| formula | space group | case | functional | remark | result | observed |
|---|---|---|---|---|---|---|
| BaCuP | P63/mmc | (11-20) surface, 8.5 Å film | PW91 | doubtful: it includes the strain energy of another functional's geometry | surface energy σ 0.8 J/m² | - |
| L11 CoPt | - | - | PBE | - | magnetization M 1.1 Bohr magnetons per atom | CoPt (CuAu type, P4/mmm): saturation moment per atom = 1 μB (0 K, ordered state) |
| Cu2TlSe2 | I4/mmm | (100) surface, 7.6 Å film | r²SCAN+SOC | doubtful: it includes the strain energy of another functional's geometry | surface energy σ 0.4 J/m² | - |
| WIrO₄ | P2₁/c | - | PBE | - | electronic DOS in a window of about ±0.4 eV centered on the Fermi energy 0.406 states/eV per atom; shear modulus (VRH average) 88.23 GPa; Hill-averaged Young's modulus 236.0 GPa | - |